Computed values

Within LAK on r²SCAN geometries, an O atom (bonded to 1 In and 2 Zn; 3.43 Å from the defect) at interstitial H (charge +1; as a hydroxyl; nearest metals In at 2.5 Å, Ga at 2.5 Å, Zn at 2.5 Å, In at 2.5 Å and In at 3.0 Å) in InGaZnO4 with an amorphous structure (remark: such values missed their lab check; a learned potential made the glass) is found to have a NQCC C_Q for ¹⁷O of 4.39 MHz.